Simulation summary

When the reaction SiHF2* → SiHF* + F* on Si-terminated tetragonal MoSi2(112) is calculated with RPBE//rev-vdW-DF2 (remark: not checked against measurements), the reaction energy with each species adsorbed separately is -0.02 eV.

When W on In's site with added H near the interface of amorphous Al2O3 on bixbyite In2O3(001) (3.7 Å into the bixbyite In2O3 from interface 1) is calculated with TASK (remark: one site in one model; the passivant doesn't stay bonded at the defect; the same calculation in HSE06 missed its lab check), the E_V-referenced ε(+4/+3) of bixbyite In₂O₃ is 1.58 eV, the E_V-referenced ε(+3/+2) of bixbyite In₂O₃ is 2.21 eV and the E_V-referenced ε(+2/+1) of bixbyite In₂O₃ is 2.55 eV.

When dissociation of adsorbed Al(CH₃)₃Cl into Al(CH₃)₃* and Cl* on Al-terminated RuAl(100) is calculated with rev-vdW-DF2 (remark: this method puts whole depositions too far uphill; an adsorbate has partly split), the reaction energy with each species adsorbed separately is -0.07 eV.

We ran PBEsol on HSE06 geometries on Cu on Ga's site with added H (charge 0; spin moment 1 μB; 1.6 Å into the amorphous InGaZnO4 from the interface; nearest its centre are O at 1.0 Å, H at 1.3 Å and Cu at 1.3 Å) in a stack of amorphous Al₂O₃ film on amorphous InGaZnO₄ (remark: atoms' shifts narrowly missed their lab check; one small model of the interface) and found that its initial-state O 1s XPS shift produced by the defect at a single atomic site 1.0 Å from its center is 1.03 eV, its initial-state O 1s XPS shift produced by the defect at a single atomic site 2.1 Å from its center is -0.32 eV, its initial-state O 1s XPS shift produced by the defect at a single atomic site 2.3 Å from its center is 0.18 eV, its initial-state O 1s XPS shift produced by the defect at a single atomic site 2.4 Å from its center is 0.06 eV, its initial-state Zn 2p XPS shift produced by the defect at a single atomic site 2.5 Å from its center is 0.15 eV and its initial-state Ga 2p XPS shift produced by the defect at a single atomic site 2.5 Å from its center is 0.14 eV.

When BuSH adsorbed on amorphous Si2N2O with 1.7 NH2, 3.4 OH and 3.4 NH per nm² (coverage 0.85 per nm², intact) is calculated with r2SCAN+rVV10 (remark: one small patch, and a learned potential made the glass; the surface is metastable, as it has a lower form), the deformation energy of the substrate is 0.06 eV, the distortion energy of the adsorbate, E_dist,ads is 0.04 eV, the interaction energy of the strained adsorbate and surface in the distortion/interaction analysis is -0.82 eV and the adsorption energy contribution from nonlocal vdW correlation is -0.36 eV.

We ran r2SCAN ΔSCF on r2SCAN+rVV10 geometries on an I atom (in I3Ti; bonded to Ti, and to Al of the surface; one of 3 alike) of reacted TiI4 (split into I3Ti (on Al and O) and I (on Al)) on bare α-Al2O3(0001) (coverage 0.73 per nm²) (remark: not checked against measurements; other products may be lower; less sure, as electrons probably drifted into a level that the hole pulls down) and found that its core-level I 3d5/2 binding-energy shift (relative to I bonded to Ti in gaseous titanium tetraiodide) is -0.81 eV and its final-state (screening) part of the I 3d5/2 shift (relative to I bonded to Ti in gaseous titanium tetraiodide) is -0.65 eV.

We ran r2SCAN with half a core hole on a random O atom in amorphous ternary oxide containing indium and zinc in a mole ratio of 1 to 3 (free of defects) (remark: such values missed their lab check; a learned potential made the glass) and found that its O K-edge XAS onset energy averaged over 32 sites (at a cross section of 0.25 Mb, broadened by 1 eV, aligned to the experimental ZnO peak) is 531.67 eV, its lower end of the range of oxygen K-edge onsets across 32 sites (defined at 0.25 Mb, 1 eV spectral broadening, energy axis calibrated with the measured ZnO peak) is 530.85 eV, its onset energy E_onset of the O K absorption edge at 0.25 Mb (largest of 32 site values, 1 eV broadening, calibrated against the measured ZnO peak) is 532.26 eV, its SD (1σ) of the O K-edge XANES onset energy over 32 sites is 0.33 eV, its site-averaged oxygen K-edge X-ray absorption onset for the 6 atoms bound to 2 indium and 2 zinc (taken at 0.25 Mb after 1 eV broadening and calibration to the experimental peak of ZnO) is 531.63 eV and its site-averaged oxygen K-edge X-ray absorption onset for the 3 atoms bound to 3 indium and 1 zinc (taken at 0.25 Mb after 1 eV broadening and calibration to the experimental peak of ZnO) is 531.51 eV.

We ran rev-vdW-DF2 on Hf(NH₃)Br₃ on the mixed hafnium/nitrogen-terminated HfN (100) surface (remark: this method missed its lab check; the program warned about an electronic state) and found that its reaction energy to form it from solid hafnium and gaseous HBr, NH₃ and H₂ is -7.93 eV.

We ran transition-state theory on r2SCAN-D4//PBE0-D3(BJ) on the gas-phase reaction Mo(iPrCp)2H2 + NH3 → Mo(iPrCp)H2(NH2) + iPrCpH (remark: not checked against measurements; the saddle lies below the separated products; the functionals disagree widely; the barrier from the reactants' complex may be much higher) and found that its log10 of the effective first-order rate constant in s⁻¹ for 100 Pa of coreactant at 200 °C is -16.8, its log10 of the effective first-order rate constant in s⁻¹ for 100 Pa of coreactant at 300 °C is -13.6 and its log10 of the effective first-order rate constant in s⁻¹ for 100 Pa of coreactant at 400 °C is -11.3.

We ran ωB97M-V//ωB97X-D3(BJ) on the electron-attachment-induced cleavage of vapor-phase InCl₃(CO) into neutral InCl₂(CO) and the atomic chlorine anion (remark: not checked against measurements) and found that its minimum energy thermochemically required for the reaction at 0 K is 0.26 eV.

When an O atom (bonded to 4 In; 3.13 Å from the defect) at an O vacancy holding two H (charge 0; as two H on metals; the missing O was bonded to 4 In; nearest metals In at 2.0 Å, In at 2.1 Å, In at 2.9 Å, In at 3.2 Å and In at 3.6 Å) in glassy In₂O₃ is calculated with r2SCAN (remark: not checked against measurements; a learned potential made the glass; the structure isn't a minimum in HSE06; with the core hole its sign may differ), the ΔE_B(O 1s, initial state) with respect to the pristine-film O average is 0.28 eV and the O 1s binding energy shift without final-state effects, relative to the same atom in the absence of the defect is -0.07 eV.

When monoclinic P21/c Hf₀.₅Zr₀.₅O₂ with 6.25% cation-site Ba doping and 3.12% of O sites vacant for charge compensation (in-plane cell vectors of the polar phase's (111) plane scaled by +2% biaxial strain, own orientation of lowest energy, one special quasi-random Hf₁₅Zr₁₅Ba₂O₆₂ cell) is calculated with LDA (remark: not checked against measurements), the shortest pseudocubic lattice parameter is 4.927 angstrom, the intermediate edge length of the pseudocubic cell is 5.112 angstrom and the long-axis lattice parameter of the pseudocubic cell is 5.300 angstrom.

When the Ca₃Ti₂O₇ member of the Ruddlesden-Popper homologous series (fully relaxed) is calculated with PBEsol (remark: not checked against measurements), the energy relative to 2 perovskite CaTiO3 + 1 rock-salt CaO is 87.0 meV per formula unit.

When the gas-phase protolysis RhCl(CO)2 + N2H4 → Rh(NH2NH)(CO)2 + HCl is calculated with PW6B95-D3(BJ)//ωB97X-D3(BJ) (remark: the same calculation in ωB97M-V missed its lab check on transition metals' reaction enthalpies), the enthalpy of reaction at 298 K is -6.8 kJ mol⁻¹.

We ran TASK on silver interstitial near the heterointerface of an amorphous HfO₂ film on amorphous In₃GaZn₂O₈ (0.5 Å into the amorphous In3GaZn2O8 from interface 2, bonded to 4 O at charge +3, bonded to 3 O + 1 Zn at charge +1) (remark: one site in one model; shallow levels aren't counted; includes a wider rearrangement of the stack) and found that its stable charge state at the VBM of amorphous In₃GaZn₂O₈ is 2 e and its stable charge state with the Fermi level at the conduction band minimum of a-In₃GaZn₂O₈ is 1 e.

We ran r2SCAN ΔSCF on the O atom (of those within 4 Å) whose 1s level changes most at interstitial H (charge -1) in glassy InGaZnO₄ (remark: not checked against measurements; a learned potential made the glass; without the cell's charged background, about 0.2 eV higher per unit of positive charge; some sites aren't minima in HSE06; some sites include a lasting rearrangement of the glass; most sites probably have a lower form) and found that its average O 1s chemical shift from the mean oxygen binding energy in the defect-free film (63 sites) is -0.31 eV, its lowest of 63 site-resolved oxygen 1s binding-energy shifts, with the oxygen mean in the defect-free film taken as zero is -1.22 eV, its O 1s core-level shift (CLS) from the mean O 1s BE of the defect-free film, maximum across 63 sites is 0.81 eV, its site-averaged oxygen 1s core-electron binding energy shift (ΔCEBE) for the 3 sites bonded to 2 gallium and 1 zinc atoms, relative to the oxygen mean in the defect-free film is -0.31 eV, its site-averaged oxygen 1s core-electron binding energy shift (ΔCEBE) for the 4 sites bonded to 1 gallium and 2 zinc atoms, relative to the oxygen mean in the defect-free film is -0.43 eV and its site-averaged oxygen 1s core-electron binding energy shift (ΔCEBE) for the 8 sites bonded to 2 indium and 1 gallium atoms, relative to the oxygen mean in the defect-free film is -0.61 eV.